DFT results

Within r2SCAN+D3(BJ), InZr2 in No. 194 is found to have an electronic DOS in a window of about ±0.2 eV centered on the Fermi energy of 0.983 states/eV per atom, an orientationally averaged unscreened plasma frequency of 3.909 eV, an unscreened plasma energy in the basal plane of 3.003 eV, a Drude plasma frequency for light polarized along c of 5.272 eV, a direction-averaged ρλ of 11.98 10⁻¹⁶ Ω m² and an in-plane ρ0 × λ (⊥ c) of 18.77 10⁻¹⁶ Ω m². Within r2SCAN+SOC, AgPdTi2 in No. 123 is found to have an average vF of 3.180 10⁵ m/s. PbAg2SrCl6 in No. 148 (+1.5% uniaxial strain along [1-100]) was studied in PBEsol, where its frequency of the lowest Γ-point optical mode (negative values denote imaginary frequencies) equals 34.36 cm-1. Within PBEsol+D3(BJ), SnHgCu2Se2Te2 in No. 42 (remark: doubtful: it includes the strain energy of another functional's geometry) is found to have a formation energy from the elements of -0.1 eV atom⁻¹. Within LDA, Pt2HfSc2 in No. 164 is found to have a formation energy from the elements of -0.9 eV atom⁻¹. ZrCl4 in I-42m (at 4 GPa) was studied in HSE06+D3, where its ΔV/V0 equals -26.85 %. Within PBEsol, Sn3Co2Mn in No. 65 (+2% biaxial strain in the (100) plane) is found to have a magnetic moment per atom of 0.5 μB per atom. TaTi5 in No. 65 was studied in PET-OMat-S (machine-learned potential), where its formation energy from the elements equals 0.1 eV atom⁻¹. Within PET-OMAD-S (machine-learned potential), epsilon1-Cu3Ge (+1% biaxial strain in the (010) plane) (remark: without LO-TO splitting) is found to have a highest optical phonon frequency at Γ of 220 cm-1. In2Te5(I) was studied in LDA, where its average electron effective mass equals 0.18 m₀. Within TPSS, Ta2CAs in No. 160 is found to have an electronic DOS in a window of about ±0.2 eV centered on the Fermi energy of 0.450 states/eV per atom and an average vF of 5.798 10⁵ m/s. Within PBEsol, SnPdPt2 in No. 47 (on the lattice of Pt2PdAl) is found to have an electronic DOS in a window of about ±0.4 eV centered on the Fermi energy of 0.288 states/eV per atom.